r2SCAN run on intermetallic NiPd4 (space group R-3m, no. 166) finished: average net Bader charge per Ni atom = 0.34 e, average net Bader charge per Pd atom = -0.09 e
r2SCAN run on monoclinic rhenium dioxide finished: average net Bader charge per Re atom = 2.21 e, average net Bader charge per O atom = -1.11 e